At the r2SCAN level, VRh2Cu in Pmmn shows a reflectance (450 nm) of 70 %, a reflectance (550 nm) of 67 %, a reflectance (633 nm) of 65 % and a reflectance (650 nm) of 65 %.
According to r2SCAN, BaNi12B6 in R-3m has a reflectance (450 nm) of 48 %, a reflectance (550 nm) of 53 %, a reflectance (633 nm) of 57 % and a reflectance (650 nm) of 59 %.
According to r2SCAN, LiYPt2Ga2 in P-3m1 has a reflectance (450 nm) of 44 %, a reflectance (550 nm) of 62 %, a reflectance (633 nm) of 58 % and a reflectance (650 nm) of 57 %.
At the r2SCAN level, YNiGe in Pnma shows a reflectance (450 nm) of 40 %, a reflectance (550 nm) of 43 %, a reflectance (633 nm) of 46 % and a reflectance (650 nm) of 47 %.